In_Si defect with 2 Ge and 2 Si in its coordination shell at site 1 in plane 3 of the Si0.5Ge0.5/a-Ti0.50(Si,Ge)0.50 junction (wide sample 1); r2SCAN; V_doped − V_undoped 7.21 Å3; post-dopant-removal residual energy -0.00025 eV; magnitude of the residual volume change ΔV_res after dopant removal 0.13 Å3
substitutional B on Si site 2 of plane 5, with 4 Si nearest neighbors, in sample 5 of an amorphous Ti0.50Si0.50 contact to Si; r2SCAN; V_doped − V_undoped -10.8 Å3; post-dopant-removal residual energy 0.00020 eV; magnitude of the residual volume change ΔV_res after dopant removal 0.0056 Å3